Simulation summary

| Formula | Space group | System | Functional | Remark | Specific surface energy [J m⁻²] |
|---|---|---|---|---|---|
| tetragonal Al2Ti(0 0 1) surface | I41/amd, no. 141 | 6.1 Å thick | PBE | - | 1.58 |
| orthorhombic AgLi2Cl3(0 1 0) surface | Immm, no. 71 | 10.5 Å thick | PBEsol | - | 0.17 |
| monoclinic ordered CoSi0.25Ge0.75(0 1 0) surface | Cm, no. 8 | 5.5 Å thick | SevenNet-l3i5 (machine-learned potential) | - | 1.46 |
| rhombohedral Hg2AsI(11-20) surface | R3m, no. 160 | 4.5 Å thick | PBEsol | - | 0.08 |
| rock-salt PbTe(0 0 1) surface | Fm-3m, no. 225 | 6.6 Å thick | PBEsol | - | 0.20 |
| Mg2CdZnO4 | P3m1 | (11-20) surface, 6.7 Å film | MACE-MPA-0+D3(BJ) (machine-learned potential) | - | 1.27 |
| tetragonal MoTiN(1 1 0) surface | I41md, no. 109 | 7.4 Å thick | MACE-MPA-0 (machine-learned potential) | - | 2.41 |
| tetragonal ordered Hf0.5Zr0.5O2(1 1 0) surface | I41/a, no. 88 | 3.6 Å thick | PBE | doubtful: it includes the strain energy of another functional's geometry | 0.86 |
| tetragonal In3AsSb2(1 0 0) surface | I-4m2, no. 119 | 9.0 Å thick | r2SCAN | - | 0.46 |
| trigonal AlAg(10-10) surface | P-3m1, no. 164 | 10.3 Å thick | PET-OMat-S (machine-learned potential) | - | 0.78 |
| rhombohedral ordered Ga0.2Al0.8P0.8As0.2(11-20) surface | R3m, no. 160 | 7.8 Å thick | PET-MAD-S 1.6+D3(BJ) (machine-learned potential) | - | 1.08 |
| trigonal AlIn5N6(10-10) surface | P31m, no. 157 | 15.6 Å thick | MACE-MPA-0+D3(BJ) (machine-learned potential) | - | 1.67 |